Simulation summary

formula  space group  case  functional  remark  ionization energy [eV]
(111̄)-oriented monoclinic Al₂Ge₂O₇ surface  C2/c, no. 15  -  r2SCAN  -  8.10
(010)-oriented orthorhombic RbTbZnTe₃ surface  Cmcm, no. 63  -  r²SCAN+rVV10  4f levels left out  3.18
(0001)-oriented trigonal BiGeTe₃ surface  P3̄1m, no. 162  -  r²SCAN+D4  -  5.26
(112)-oriented orthorhombic Mg₇SiN₆ surface  Ibam, no. 72  -  r2SCAN  -  3.49
(101̄)-oriented monoclinic Tl₂Te₃ surface  C2/c, no. 15  -  r²SCAN+rVV10  -  4.82
LiSbTe2  R-3m  (10-14) surface  r²SCAN+rVV10  -  4.62
(100)-oriented monoclinic LiLuW₂O₈ surface  P2/c, no. 13  -  r²SCAN+rVV10  -  7.44
(011̄)-oriented triclinic SrCaCu(PO₄)₂ surface  P1̄, no. 2  -  r²SCAN+U  -  6.22
YInN2  Pmma  (100) surface  r2SCAN  -  4.36
(0001)-oriented rhombohedral AlGeTe₃ surface  R3̄, no. 148  -  r²SCAN+D4  -  5.56
(201̄)-oriented monoclinic K₂MoO₄ surface  C2/m, no. 12  -  r2SCAN  -  5.13
(011)-oriented orthorhombic Ge₂SiS₆ surface  Ibam, no. 72  -  r2SCAN  -  6.59
(110)-oriented orthorhombic Ag₂HgGeSeS₃ surface  Pmn2₁, no. 31  -  r2SCAN  -  5.52
CaZrN2  R-3m  (10-14) surface  r2SCAN  -  3.44
(012)-oriented orthorhombic HgGaSbTe surface  I2₁2₁2₁, no. 24  -  r2SCAN  -  5.00
BaTe4O9  C2/c  (101) surface  r2SCAN  -  5.27
(100)-oriented tetragonal BaGe₂P₂ surface  P4₂mc, no. 105  -  r²SCAN+rVV10  -  2.41
Cd2SeS  P3m1  (11-20) surface  r²SCAN+rVV10  -  6.11
PrBO3  Pnma  (101) surface  r2SCAN  4f levels left out  5.65
(100)-oriented orthorhombic Ir₂S₃ surface  Pbcn, no. 60  -  r²SCAN+rVV10  -  5.25
(0001)-oriented trigonal NiTiTeO₆ surface  P312, no. 149  -  r²SCAN+U  -  7.29
Ca4Co3C5  P-1  (001) surface  r2SCAN  -  2.24
(110)-oriented tetragonal FeTiTaO₆ surface  P4₂nm, no. 102  -  r²SCAN+U  -  7.61
(010)-oriented monoclinic AgZnInSe₃ surface  Cm, no. 8  -  r²SCAN+rVV10  -  5.74